Calculated properties

At the HSE06 ΔSCF on r²SCAN geometries level, the O atom (of those within 4 Å) whose 1s level changes most at an O vacancy (charge 0) in amorphous indium gallium oxide with an atomic In:Ga ratio of 3:1 (remark: not checked against measurements; a learned potential made the glass; some sites may ionize in a larger cell; some sites aren't minima in HSE06; some sites include a lasting rearrangement of the glass) shows a core-level O 1s binding-energy shift (relative to its element's mean in the defect-free film, mean over 28 sites) of -0.02 eV, a core-level O 1s binding-energy shift (relative to its element's mean in the defect-free film, lowest of 28 sites) of -1.61 eV, a core-level O 1s binding-energy shift (relative to its element's mean in the defect-free film, highest of 28 sites) of 0.61 eV, a scatter (1σ) of the core-level O 1s binding-energy shift (over 28 sites) of 0.41 eV, a core-level O 1s binding-energy shift (relative to its element's mean in the defect-free film, mean over the 10 sites where it's bonded to 2 In and 1 Ga) of -0.05 eV and a core-level O 1s binding-energy shift (relative to its element's mean in the defect-free film, mean over the 3 sites where it's bonded to 2 In and 2 Ga) of 0.14 eV. At the LC-ωPBE-D3(BJ)/SMD//B3LYP-D4 level, Si-H bond cleavage in Si(OSiH3)2(SiH3)-H (cluster model of Si native oxide) by aqueous NH2O⁻ (3 additional explicit water molecules, 1 M etchant, associative pathway, not the lowest path found) (remark: this method missed its lab check; rough, as a constrained structure stands in for a saddle) shows a Gibbs energy barrier at 25 °C (largest rise from the reactants or any minimum reached first) of 54.6 kJ/mol. At the r²SCAN on HSE06 geometries level, Re on the Sn site in cassiterite (stannic oxide) (charge +2, spin 1/2, about D2h symmetry, nucleus: Re with 6 O at 1.89 to 1.94 Å, part of the defect and with the most spin) shows a net spin on the atom (in its Voronoi cell) of 0.740 electrons. At the rev-vdW-DF2 with spin-orbit coupling level, a bilayer of GaSe-type Ga2SSe (Se-Ga-Ga-S from the bottom) on GaSe in AbbA CaaC stacking (stacking listed bottom to top, anions in uppercase, layers strained to a common in-plane lattice constant) (remark: not checked against measurements) shows a valence band maximum relative to the vacuum above (at 0.17 of the way from Γ to K) of -5.950 eV, a share of the valence band maximum on layer 1 from the bottom of 49 %, a share of the valence band maximum on layer 2 from the bottom of 51 %, a conduction band minimum relative to the vacuum above (at Γ) of -4.496 eV, a share of the conduction band minimum on layer 1 from the bottom of 30 % and a share of the conduction band minimum on layer 2 from the bottom of 70 %. According to r²SCAN ΔSCF, an O atom (neighbours Ga at 1.82 Å (which has 4 O), Ga at 1.84 Å (4 O), Zn at 2.05 Å (4 O)) in amorphous gallium zinc oxide with an atomic Ga:Zn ratio of 2:1 (quenched, defect-free, sample ID 4) (remark: not checked against measurements; a learned potential made the glass) has a core-level O 1s binding-energy shift (relative to its element's mean in the defect-free film) of -0.07 eV. At the r²SCAN level, Zr on Ta's site in amorphous TaC (mean over sites) (remark: not checked against measurements; a learned potential made the glass) shows a substitution energy (against bulk Zr and bulk Ta) of -0.68 eV. At the r²SCAN ΔSCF on HSE06 geometries level, an O atom (bonded to 1 O at 1.46 Å and 2 Hf at 2.19 to 2.32 Å; 2.7 Å from the defect's centre; 3.9 Å into the amorphous HfO2 from the interface) at interstitial O (charge 0; 2.8 Å into the amorphous HfO2 from the interface) in a stack of amorphous In3GaZn2O8 with an amorphous HfO2 overlayer (remark: atoms' shifts narrowly missed their lab check; one small model of the interface; includes a wider rearrangement of the stack; atoms move off their sites; a final state kept from drawing electrons into an empty level) shows a core-level O 1s binding-energy shift (relative to the same atom without the defect) of 2.07 eV. At the HSE06 on r²SCAN geometries level, Sb_Al at the Al core of the 30° Shockley partial dislocation in aluminium antimonide (F-43m) (Burgers vector 1/6⟨112⟩, line along ⟨110⟩, glide plane (111), core structure: glide set, with its core atoms paired along the line, one defect per 17.5 Å of line) (remark: not checked against measurements) shows a most stable charge state (at the core, Fermi level at mid-gap) of 1 e, a most stable charge state (in the bulk, Fermi level at mid-gap) of 1 e, a transition level above the bulk valence band (+2/+1, in the bulk) of 0.52 eV, a transition level above the bulk valence band (+1/0, in the bulk) of 0.91 eV and a transition level above the bulk valence band (0/-2, in the bulk) of 1.73 eV. According to ωB97M-V/C-PCM//B3LYP-D4, the aqueous oxidation of the Ge-H bond of GeH2(SiH3)-H (a cluster model of SiGe) by H2O2 with HCl (3 further explicit waters, etchant at 1 mol/L, its parts already together, one-step oxidation) (remark: this method missed its lab check; B3LYP-D4 and ωB97M-V disagree, so the saddle may be misplaced; probably too high, as this functional overestimates saddles with a long O-O bond; ωB97M-V's barriers for Ge and SiGe are far above those from measured etch rates) has a Gibbs energy barrier at 25 °C (largest rise from the reactants or any minimum reached first) of 132.7 kJ/mol and a log10 of the Eyring rate per bond in s⁻¹ (25 °C, 1 mol/L of preassociated etchant) of -10.4. At the DD-RSH-CAM level, Hf_Pb in rock-salt lead(II) selenide (Fm-3m) shows a distance from the Hf atom to its nearest neighbour, Se (charge +2) of 2.71 Å and a displacement of the Hf atom from the lattice site (charge +2) of 0.00 Å. At the r²SCAN level, AuSn (P63/mmc) (NiAs prototype, fully relaxed shear in the (0001)[1-100] slip system) shows a distance between the Au-Sn neighbours that the load stretches most (at 13% shear strain) of 3.134 Å, a distance between the Au-Sn neighbours that the load stretches most (at 14% shear strain) of 3.168 Å and a distance between the Au-Sn neighbours that the load stretches most (at 17.5% shear strain) of 3.309 Å. According to DD-PBE0 on HSE06 geometries, the (Si_Hf + Lu_Hf) complex in monoclinic hafnium dioxide (charge 0, spin 1/2, about C1 symmetry, nucleus: Lu with 7 O at 2.13 to 2.85 Å, part of the defect, 4.64 Å from the atom with the most spin) (remark: a lower, rearranged state exists; the isotropic part lacks core polarization) has an isotropic ¹⁷⁵Lu hyperfine coupling a of 7.92 MHz and an axial ¹⁷⁵Lu hyperfine coupling b (A∥ = a + 2b) of 2.98 MHz. According to LDA, a two-dimensional TaOF2 monolayer with the NbOI2-type lattice (structure relaxed starting from a polar configuration) (remark: not checked against measurements; it has no polar well) has a lattice constant along the metal-oxygen chain axis of 3.816 Å and a lattice constant along the halogen-bridged axis of 5.810 Å. At the DD-r²SCAN level, Cr_Zn in zinc-blende ZnS (F-43m) (net magnetization 3 μB (q = +1), 4 μB (q = 0)) (remark: such values missed their lab check) shows a vertical emission energy if radiative (electron capture at charge +1) of 2.37 eV, a vertical photoionization energy (electron release from charge 0) of 3.34 eV, a vertical emission energy if radiative (hole capture at charge 0) of 0.60 eV and a vertical photoionization energy (hole release from charge +1) of 1.57 eV. At the r²SCAN level, P_Si at the Si core of the basal-plane 90° Shockley partial dislocation in carborundum (P63mc) (4H polytype, Burgers vector 1/3⟨1-100⟩, line along ⟨11-20⟩, glide plane (0001), core structure: glide set, with the single-period reconstruction, one defect per 12.3 Å of line) shows a distance from P to its nearest atom (in the bulk, charge +1) of 1.82 Å and a Löwdin charge of P (in the bulk, charge +1) of 1.30 e. At the RPBE//r²SCAN+rVV10 level, the etch step (*O)2SiCl2 + HCl(g) + H2O(g) → (*O)SiCl3 + *OH + H2O(g) (HCl breaking the Si-O back bond, with H2O as the proton's relay; once the site has reacted with 1 HCl) on α-cristobalite SiO2(101) with a surface chlorine density of 4.9 nm⁻² (supercell cross-section 1.63 nm²) (remark: r2SCAN+rVV10 missed its lab check on barriers) shows an activation barrier (from the adsorbed state) of 2.15 eV, a transition-state energy (relative to the separated reactants) of 2.19 eV, a reverse barrier (from the adsorbed products) of 0.93 eV and an overall barrier (largest rise from any state to a later one, desorption included) of 2.19 eV. According to r²SCAN+rVV10, the reaction H(g) → H(surface) on β-Si3N4(10-10) after adsorption of 9.1 hydrogen atoms per nm² on the clean surface (1.32 nm^2 surface supercell) (remark: not checked against measurements; a rebuilt layer, which a real surface needn't reach) has a mean reaction energy (from zero up to this coverage) of -3.90 eV. At the HSE06 level, polar orthorhombic Hf0.5Zr0.5O2 (space group 29) with cation-site Tm at 12.5% and compensating O vacancies on 3.12% of the O sublattice (no applied stress, one SQS realization with cell contents Hf14Zr14Tm4O62) (remark: not checked against measurements) shows a lattice constant a of 5.259 Å, a lattice constant b of 5.080 Å and a lattice constant c of 5.127 Å. According to r²SCAN ΔSCF, Be on Ga's site next to Ge on Ga's site in wurtzite GaN (P63mc) (charge 0, atom: N with 1 Ge at 1.86 Å, 1 Be at 1.93 Å and 2 Ga at 1.97 Å, 1.9 Å from the defect) (remark: such values missed their lab check) has a core-level N 1s binding-energy shift (relative to the perfect crystal) of 0.14 eV, an initial-state part of the N 1s shift (relative to the perfect crystal) of 0.12 eV and a final-state (screening) part of the N 1s shift (relative to the perfect crystal) of 0.02 eV. According to HISS, the (V_O + Ca_Ga) complex in beta-gallia (mean bond lengths 1.84 Å to the 4 O neighbours of the Ga site and 1.91 Å to the 3 Ga neighbours of the O site, net magnetization 1 μB at charge +2 and 0 μB at charge +1, metastable configuration of charge +1) (remark: this method missed its lab check) has a transition level above valence band (+2/+1) of 1.12 eV and a transition level below conduction band (+2/+1) of 4.27 eV. At the transition-state theory on RPBE//r²SCAN+rVV10 level, the etch step (*Ge)(*Si)GeF2 + HF(g) → (*Ge)GeF3 + *SiH (HF breaking the Ge-Si back bond; once the site has reacted with 1 HF) on Si0.5Ge0.5(100)(2×1) with two H per dimer (one on each atom) (the Ge atom with initial neighbours F 1.75 Å, F 1.77 Å, Si 2.39 Å, Ge 2.43 Å, cleaving its 2.39 Å bond, 1.22 nm² slab cell) (remark: r2SCAN+rVV10 missed its lab check on barriers; one random arrangement of the alloy) shows a log10 of the rate of crossing the barrier in s⁻¹ (from the gas at 1 Torr, per free site, 25 °C) of -25.6, a log10 of the rate of crossing the barrier in s⁻¹ (from the gas at 1 Torr, per free site, 250 °C) of -13.3 and a log10 of the rate of crossing the barrier in s⁻¹ (from the gas at 1 Torr, per free site, 600 °C) of -6.7. At the HSE06//r²SCAN+rVV10 level, mixed H/F-terminated Ge(100)-(2×1), made from the one-H-per-dimer-atom surface by replacing 0.8 H per nm² with F (1.28 nm^2 surface supercell) (remark: r2SCAN+rVV10 missed its lab check on level shifts) shows a highest occupied level of the slab's upper half (relative to vacuum) of -5.40 eV and a lowest unoccupied level of the slab's upper half (relative to vacuum) of -3.64 eV. According to BEEF-vdW on rescaled rev-vdW-DF2 geometries, the Br_Ti defect 5.1 Å beneath the Si/Ti-terminated (210) surface of TiSi (lattice parameters b < c < a) (remark: the same calculation in rev-vdW-DF2 missed its lab check on pure metals) has a substitution energy (Br taken from gaseous HBr minus ½ H2, Ti returned to solid Ti) of 6.12 eV. At the r²SCAN+rVV10//rev-vdW-DF2 level, CH3CHCHCH2(ads) → CH2CHCHCH2(ads) + H(ads) on the Rh(100) surface (remark: the same calculation in rev-vdW-DF2 missed its lab check) shows an activation barrier from the adsorbed reactant of 0.25 eV. At the r²SCAN+rVV10 level, a C atom (in C5H3F6O2; bonded to H and 2 C) of reacted hexafluoroacetylacetone (enol) (turned into C5H3F6O2 (with H from the slab, on Si)) on H-terminated Si(110) (one H per top-layer Si atom) (surface coverage 0.80 nm⁻²) (remark: other products may be lower) shows a bond length C-H of 1.08 Å, a shortest bond length C-C of 1.34 Å, a longest bond length C-C of 1.50 Å and a height above the adsorbate-free surface's top heavy atom of 3.4 Å. According to transition-state theory on ωB97M-V//r²SCAN+rVV10, the etch step NF3(g) → F (on 1 Ti) + F (on 2 Ti) + NF (on 1 O), which frees NOF, with the surface's Ti-O and Ti-O parted (NF3 breaking its N-F bond) on bare anatase TiO2(101) surface (1.16 nm^2 surface supercell) (remark: not checked against measurements) has a log10 of the rate of crossing the barrier in s⁻¹ (from the gas at 1 Torr, per free site, 25 °C) of -11.8, a log10 of the rate of crossing the barrier in s⁻¹ (from the gas at 1 Torr, per free site, 250 °C) of -6.0, a log10 of the rate of crossing the barrier in s⁻¹ (from the gas at 1 Torr, per free site, 600 °C) of -2.7, a log10 of the rate constant of crossing the barrier in s⁻¹ (from the adsorbed state, 25 °C) of -7.1, a log10 of the rate constant of crossing the barrier in s⁻¹ (from the adsorbed state, 250 °C) of 1.2 and a log10 of the rate constant of crossing the barrier in s⁻¹ (from the adsorbed state, 600 °C) of 5.7. At the r²SCAN on HSE06 geometries level, the (Mg_Al + Mg_Al) complex in wurtzite aluminium nitride (P63mc) (charge +1, spin 3/2, about C1 symmetry, nucleus: Al with 4 N at 1.86 to 1.91 Å, 3.74 Å from the atom with the most spin) (remark: the isotropic part lacks core polarization) shows an isotropic ²⁷Al hyperfine coupling a of -9.01 MHz and an axial ²⁷Al hyperfine coupling b (A∥ = a + 2b) of 0.49 MHz. According to r²SCAN-D4//ωB97X-D3(BJ), the gas-phase dissociative electron attachment e⁻ + LaH(iPr)2 → LaH(iPr)⁻ (rearranged) + iPr (remark: not checked against measurements) has a thermochemical threshold energy at 0 K of 1.71 eV. According to HSE06 on r²SCAN geometries, a Ga atom (bonded to 4 O; 3.57 Å from the defect) at an O vacancy with one H 3.1 Å away (charge -1; as H on metal; the missing O was bonded to 2 Ga and 1 Zn; the metals nearest to the vacant site are In at 1.8 Å, Zn at 2.1 Å, Ga at 2.7 Å, In at 3.0 Å and Ga at 3.1 Å) in amorphous phase of In-Ga-Zn-O with 1:1:2 cation stoichiometry (remark: such values missed their lab check; a learned potential made the glass; it may ionize in a larger cell; metals trap two of the electrons, and in HSE06 such forms are almost never as stable as charge +1) has a quadrupole coupling C_Q of ⁷¹Ga of 21.9 MHz. According to r²SCAN with a full core hole, an O atom (neighbours Zn at 2.02 Å (which has 5 O), In at 2.14 Å (6 O), In at 2.24 Å (5 O), In at 2.29 Å (5 O)) in amorphous indium zinc oxide with an atomic In:Zn ratio of 5:1 (melt-quench model no. 4, without defects, 1 eV smearing, energy calibration from the experimental ZnO peak position) (remark: not checked against measurements; a learned potential made the glass) has a peak cross-section of the O K-edge absorption (1st of 3 peaks) of 1.28 Mb, a peak cross-section of the O K-edge absorption (2nd of 3 peaks) of 0.64 Mb and a peak cross-section of the O K-edge absorption (3rd of 3 peaks) of 0.43 Mb. At the harmonic transition-state theory on r²SCAN+rVV10//rev-vdW-DF2 level, the reaction Ta(N(CH3)2)5(NH)* + H* → Ta(N(CH3)2)4(NH)* + HN(CH3)2* on N-terminated ε-TaN(10-11) (remark: the same calculation in rev-vdW-DF2 missed its lab check on barriers) shows a log10 of the forward rate constant in s⁻¹ (200 °C, per site at unit coverages) of -6.6, a log10 of the forward rate constant in s⁻¹ (300 °C, per site at unit coverages) of -3.0, a log10 of the forward rate constant in s⁻¹ (400 °C, per site at unit coverages) of -0.5 and a log10 of the backward rate constant in s⁻¹ (300 °C, per site at unit coverages) of -21.5. At the harmonic transition-state theory on rev-vdW-DF2 level, the reaction SiHI* → SiI* + H* on Si/Ti-terminated C54-TiSi2(131) (axes a < b < c) (remark: this method missed its lab check on barriers) shows a log10 of the forward rate constant in s⁻¹ (200 °C) of 9.8, a log10 of the forward rate constant in s⁻¹ (300 °C) of 10.4, a log10 of the forward rate constant in s⁻¹ (400 °C) of 10.8 and a log10 of the backward rate constant in s⁻¹ (300 °C, per site at unit coverages) of 9.8.